Calculated properties

Within DFT-PBEsol, the (0001) surface of Ag3InGa3 in P63/mmc (9.5 Å film) (remark: doubtful) is found to have a DOS within ~0.2 eV of EF of 0.334 states/eV per atom.
Within DFT-HSE06, the (110) surface of HfPd5In4 in P4/mmm (7.0 Å film) (remark: doubtful) is found to have a DOS within ~0.2 eV of EF of 0.447 states/eV per atom.
Within DFT-PBEsol, the (110) cubic AgAuSn surface in F-43m, No. 216 (9.0 Å film) (remark: doubtful) is found to have a DOS within ~0.2 eV of EF of 0.283 states/eV per atom.
the (11-20) rhombohedral B3V surface in R-3m, No. 166 (7.3 Å film) was studied in TASK, where its DOS within ~0.2 eV of EF equals 0.269 states/eV per atom.
Within DFT-HSE06, the (110) surface of MnCo3B2 in Fmm2 (3.6 Å film) is found to have a DOS within ~0.2 eV of EF of 0.285 states/eV per atom, a spin polarization near EF of 10.13 % and a largest atomic spin magnetic moment of 4.013 Bohr magnetons.
Within HISS, the (10-10) surface of MgLaPd in P-62m (6.6 Å film) is found to have a DOS within ~0.2 eV of EF of 0.697 states/eV per atom.
Within DFT-r2SCAN, the (100) tetragonal GeLaTi surface in P4/nmm, No. 129 (8.2 Å film) is found to have a DOS within ~0.2 eV of EF of 0.522 states/eV per atom, a spin polarization near EF of 1.74 % and a largest atomic spin magnetic moment of 0.759 Bohr magnetons.
CaMg2Y3 in P4/mmm was studied in DFT-r2SCAN, where its DOS within ~0.2 eV of EF equals 1.167 states/eV per atom.